As5 K2 Li1 Si4 Te2 (space group Cmc21) by DFT (LDA) → volume 25.6 Å³ per atom
Ti2OBr6 (space group Pa-3) by DFT-HSE06 → computed band gap 4.02 eV
P1 Ru1 V1 (space group F-43m) by DFT-r2SCAN → energy of formation -0.63 eV per atom
Cu2 Hg1 Si1 Te4 (space group I-4) by Boltzmann equation in r²SCAN → share of the lattice thermal conductivity that is tunnelling between modes at 300 K by the Boltzmann equation in r2SCAN 3.92 %, ratio of the best direction's lattice thermal conductivity to the worst's at 300 K by the Boltzmann equation in r2SCAN 1.18, lattice thermal conductivity in its worst direction at 300 K by the Boltzmann equation in r2SCAN 1.64 W/(m K), mean width of the phonons, as a share of their frequency, at 300 K by the Boltzmann equation in r2SCAN 2.74 %, mean lattice thermal conductivity at 300 K by the Boltzmann equation in r2SCAN 1.84 W/(m K)
Be2 O8 Si3 (space group C2) by DFT-r2SCAN → net moment 0.00 μB per atom
Si2OS3 (space group P-4n2) by r²SCAN+rVV10 → volume 21.5 Å³ per atom
RaSnSeS2 (space group Cmcm) by HSE06+D3 → computed band gap 1.04 eV
Ba1 C3 Ga1 (space group P6/mmm) by DFT-r2SCAN → energy of formation -0.30 eV per atom